HSE06 on r2SCAN geometries run on amorphous In-Zn oxide (In:Zn = 1:5), O atom (bonded to 1 In and 3 Zn; 2.89 Å from the defect) (the higher in coupling of 2 such) at an O vacancy holding one H (charge +1; as H on metal; the missing O was bonded to 1 In and 4 Zn; nearest metals Zn at 1.8 Å, Zn at 2.2 Å, In at 2.2 Å, Zn at 2.6 Å and Zn at 2.7 Å) (remark: such values missed their lab check; a learned potential made the glass) finished: nuclear quadrupole coupling constant C_Q of ¹⁷O = 1.96 MHz